amorphous InGaZnO4, O atom (bonded to 1 In, 1 Ga and 2 Zn at 1.87 to 2.27 Å), defect-free, quenched sample 7
functional: r²SCAN
remark: such values missed their lab check; a learned potential made the glass
C_Q (e²qQ/h) of ¹⁷O: 3.18 MHz
quadrupolar asymmetry: 0.48